Calculated properties

[DFT-r2SCAN] monoclinic Cu3S2 in Cm: wavelength (dip in reflectance) = 680 nm, reflectance (dip in reflectance) = 6 %